Computed values

Q: What does derived from G0W0@r2SCAN give for AlWO4 (C2/m) (start: r²SCAN)?
A: The theoretical G0W0 bandgap mismatch relative to a target of 1.7 eV is 1.01 eV.

Q: What does derived from G0W0@r2SCAN give for MoS2 (P-6m2) (start: r²SCAN)?
A: The theoretical G0W0 bandgap mismatch relative to a target of 1.7 eV is 0.03 eV.

Q: What does derived from G0W0@r2SCAN give for LaZnSbO (P4/nmm)?
A: The theoretical G0W0 bandgap mismatch relative to a target of 1.7 eV is 0.91 eV.

Q: What does derived from G0W0@r2SCAN give for MgIn2Te4 (I-42m) (start: r²SCAN)?
A: The theoretical G0W0 bandgap mismatch relative to a target of 1.7 eV is 0.15 eV.

Task: estimate the derived from G0W0@r2SCAN result for WMoS4 (P-6m2).
Answer: theoretical G0W0 bandgap mismatch relative to a target of 1.7 eV 0.34 eV